Calculated properties

Crystal & Space group & System & Method & Result \\
\hline
Si & Fd$\bar{3}$m & ordered alloy with zinc at a site fraction x = 1/16 on the silicon sublattice, neutral Si15Zn cell of symmetry F-43m & GGA-PBEsol & average lattice parameter a referred to the host unit cell 5.440 Å \\
AlN & P63mc & ordered alloy with P on 1 of 8 N sites, wurtzite structure, neutral Al8N7P cell of symmetry P3m1 & RPBE & average lattice parameter a referred to the host unit cell 3.245 Å; mean cell parameter c, normalised to the host cell 5.193 Å \\